First-principles data

SrAlGe [P-6m2], r2SCAN structure / r2SCAN with spin–orbit coupling (remark: the lattice has imaginary phonons at 295 K in one or more functionals) / (ρ₀λ)_a, constant mean free path: 17.3 ×10⁻¹⁶ Ω m² / resistivity–mean free path product for transport along c, constant-λ approximation: 26.7 ×10⁻¹⁶ Ω m² / ρ·λ (constant-MFP model, with ρ taken as 3/Tr σ): 19.6 ×10⁻¹⁶ Ω m²